Within HSE06, Ba2Bi2O5 (P2_1/c) is found to have an atomic volume of 19.1 Å3/atom. Within r2SCAN, SrPdSb (P-6m2) is found to have an atomic volume of 27.1 Å3/atom. Within HSE06+D3(BJ), Hf2TiSe3Te3 (P3m1) (under uniaxial strain of +4.5% in the [11-20] direction) is found to have an atomic volume of 25.5 Å3/atom. Cu3SbTe4 (I-42m) was studied in optB88-vdW, where its atomic volume equals 28.7 Å3/atom.